crystal & symmetry & method & result \\
\hline
NaBeP & P4/nmm & HSEsol & theoretical direct band gap 2.23 eV; volumetric mass density 2.26 g cm⁻³; energy relative to the most stable decomposition products -98 meV/atom \\
O3-lithium iron(III) oxide & - & HSE & theoretical direct band gap 3.27 eV \\
ordered Cs$_{0.2}$Li$_{0.8}$Cl & P-4m2 & HSE & theoretical direct band gap 6.99 eV \\
Bi$_{3}$O$_{3}$SF & I4mm & r²SCAN+rVV10 & theoretical direct band gap 0.98 eV \\